First-principles data

HfZrMoN2 in R3m, no. 160; HSEsol; calculated band gap 0.00 eV
Ra3SrTe4 in Cmmm, no. 65; PBEsol; calculated band gap 1.64 eV
Ga5P2As2Sb in I-4m2; B3LYP; calculated band gap 1.52 eV
CaGaH5 in P2_1, no. 4, +1% biaxial strain in the (001) plane; DD-r2SCANH+SOC; calculated band gap 4.32 eV